| compound | symmetry | method | remark | result |
|---|---|---|---|---|
| Sc3Ag2In | P4/mmm | r2SCAN | - | D(E) averaged from about 0.2 eV below to about 0.2 eV above E_F 0.716 states/eV per atom; Hill-averaged shear modulus G_H 36.96 GPa; Young's modulus (Voigt–Reuss–Hill average) 96.61 GPa; second-order elastic constant C11 113.8 GPa; second-order elastic constant C12 64.78 GPa; second-order elastic constant C13 71.91 GPa |
| SrPbTe2 | P4/mmm | RPA@r²SCAN | doubtful: it includes the strain energy of another functional's geometry | ΔE_f -1.23 eV per atom |
| GaAuTe2 | I-42d | r2SCAN | - | compression modulus 54 GPa |
| C7H6Cl4N2O2 | Cc | rVV10 | - | theoretical smallest direct gap 2.642 eV |